r²SCAN predicts that Ag4 La2 Zn3 [No. 69] has a N_5d(EF) of La in states/(eV·La atom) of 1.08, a N_4f(EF) of La in states/(eV·La atom) of 0.11, a N_4d(EF) of Ag in states/(eV·Ag atom) of 0.036 and a N_3d(EF) of Zn in states/(eV·Zn atom) of 0.009.